First-principles data

GFN1-xTB (tight binding) gives 4H-SiC (input structure: variant 1 in space group P63mc) a relative total energy (P3m1 phase taken as zero) of -468.4 meV atom⁻¹.